We ran LAK on r2SCAN geometries on an O atom (bonded to 1 In and 3 Ga; to 1 In and 2 Ga without the defect; 3.92 Å from the defect) at an O vacancy holding two H (charge +2; as one H on metal and a hydroxyl; the missing O was bonded to 2 Ga and 1 Zn; nearest metals Ga at 2.0 Å, Zn at 2.1 Å, Ga at 2.5 Å, Ga at 3.1 Å and In at 3.4 Å) in non-crystalline InGaZnO<sub>4</sub> (remark: such values missed their lab check; a learned potential made the glass) and found that its NQCC C_Q for ¹⁷O is -1.16 MHz.